First-principles data

Crystal; Space group; Case; Functional; Result
CoHfF₆; P-1, #2; -; r2SCAN+U; "crystal density 4.85 g/cm³; formation energy ΔEcp relative to the most competing phases 16 meV per atom"
Li2PtO3; C2/m; no spin; DFT (r2SCAN); "crystal density 7.67 g/cm³; E_coh 4.39 eV per atom"
K₂PtBr₅; Cmcm, #63; -; r2SCAN+rVV10; "crystal density 4.37 g/cm³; formation energy ΔEcp relative to the most competing phases 53 meV per atom; E_coh 3.09 eV per atom; DOS at the Fermi level 0.06 per eV per atom"
Th₂Pa₂U; C2/m, #12; -; DFT-PBE; "crystal density 14.31 g/cm³; formation energy ΔEcp relative to the most competing phases 191 meV per atom; E_coh 6.36 eV per atom; DOS at the Fermi level 2.34 per eV per atom"
LiMg; R-3m, #166; -; DFT (r2SCAN); "crystal density 1.26 g/cm³; formation energy ΔEcp relative to the most competing phases -9 meV per atom; E_coh 1.69 eV per atom; DOS at the Fermi level 0.38 per eV per atom"
Sc2ClF5; Pm; -; r2SCAN+rVV10; "crystal density 2.42 g/cm³; E_coh 5.70 eV per atom"
Na₂SiBr₆; Fm-3m, #225; -; optB86b-vdW; crystal density 3.65 g/cm³
ZrZnAl₂; I4/mmm, #139; -; DFT (r2SCAN); "crystal density 5.23 g/cm³; formation energy ΔEcp relative to the most competing phases -20 meV per atom; E_coh 4.10 eV per atom; DOS at the Fermi level 0.23 per eV per atom"
Sr₃Fe₂TeO₉; P-3c1, #165; -; hybrid DFT (HSE06); crystal density 5.80 g/cm³
Rh₃Sn₂; P-6m2, #187; -; DFT-PBE; "crystal density 9.89 g/cm³; formation energy ΔEcp relative to the most competing phases 114 meV per atom; E_coh 4.97 eV per atom; DOS at the Fermi level 0.94 per eV per atom"
Li₃V₂O₅; C2/m, #12; -; r2SCAN+U; "crystal density 3.95 g/cm³; formation energy ΔEcp relative to the most competing phases 29 meV per atom"
Rb₂Pt₃Te₄; P6₃/mmc, #194; -; r2SCAN+rVV10; "crystal density 6.97 g/cm³; E_coh 3.98 eV per atom"
Cs2LiBiF6; Fm-3m; -; r2SCAN+rVV10; "crystal density 5.77 g/cm³; formation energy ΔEcp relative to the most competing phases 25 meV per atom; E_coh 4.01 eV per atom"
Y₂ScC₄S; Imm2, #44; -; DFT (r2SCAN); "crystal density 4.22 g/cm³; formation energy ΔEcp relative to the most competing phases 105 meV per atom; E_coh 6.54 eV per atom; DOS at the Fermi level 0.32 per eV per atom"
NaMgIrH₆; P3m1, #156; -; DFT (r2SCAN); "crystal density 4.42 g/cm³; E_coh 3.06 eV per atom"
Hf3InB; Pm-3m; -; DFT-PBE; "crystal density 11.24 g/cm³; formation energy ΔEcp relative to the most competing phases 32 meV per atom; E_coh 5.93 eV per atom; DOS at the Fermi level 0.51 per eV per atom"
Pt₆Ag₂B; Fm-3m, #225; -; DFT (r2SCAN); "crystal density 17.23 g/cm³; E_coh 5.24 eV per atom; DOS at the Fermi level 0.79 per eV per atom"
CuInSiTe₄; I-4, #82; -; r2SCAN+rVV10; "crystal density 5.51 g/cm³; formation energy ΔEcp relative to the most competing phases 18 meV per atom; E_coh 3.31 eV per atom"
MgMoF₆; R-3, #148; -; r2SCAN+U; "crystal density 3.66 g/cm³; formation energy ΔEcp relative to the most competing phases -35 meV per atom"
Rb2Pt3Se4; Fmmm; -; DFT-PBE; "crystal density 6.76 g/cm³; formation energy ΔEcp relative to the most competing phases -2 meV per atom; E_coh 3.87 eV per atom"
Ca₃Zn₄Si₂; C2, #5; NSP calculation; DFT (r2SCAN); "crystal density 4.06 g/cm³; E_coh 2.78 eV per atom; DOS at the Fermi level 0.40 per eV per atom"
Zr₆Ni₇Al₁₆; Fm-3m, #225; -; DFT (r2SCAN); "crystal density 5.32 g/cm³; formation energy ΔEcp relative to the most competing phases -29 meV per atom; E_coh 4.96 eV per atom; DOS at the Fermi level 0.43 per eV per atom"
Rb2AgMoF6; Fm-3m; -; DFT-PBE; "crystal density 4.42 g/cm³; formation energy ΔEcp relative to the most competing phases 171 meV per atom; E_coh 3.98 eV per atom"
Ba₂MnS₃; Pnma, #62; -; r2SCAN+rVV10; "crystal density 4.39 g/cm³; formation energy ΔEcp relative to the most competing phases -14 meV per atom; E_coh 4.90 eV per atom"